{"compound": "Sr₂CoRuFe₂Si₄", "space_group": "C222, No. 21", "method": "PBEsol", "ΔE_f [eV/atom]": -0.5}
{"compound": "ordered PbCdSe₀.₅S₀.₅Te", "space_group": "Pm, No. 6", "method": "PET-MAD-S 1.6 (machine-learned potential)", "ΔE_f [eV/atom]": -0.6}
{"compound": "Ca2PtZn", "space_group": "Amm2", "method": "r2SCAN+SOC", "ΔE_f [eV/atom]": -0.7}
{"compound": "YRuPO", "space_group": "P4/nmm, No. 129", "method": "rMS-RPBEl", "remark": "doubtful: it includes the strain energy of another functional's geometry", "ΔE_f [eV/atom]": -2.0}